an Rh atom occupying an Ir site in amorphous Ir45Ta55 (mean value over the sites sampled) was studied in r²SCAN (remark: not checked against measurements; a learned potential made the glass; only 2 sites gave a value; sites were chosen for an easy hop of the host's atom), where its binding energy to a neighboring Ir vacancy (positive = attractive) equals -0.06 eV and its vacancy-mediated migration barrier into an adjacent Ir vacancy equals 0.90 eV.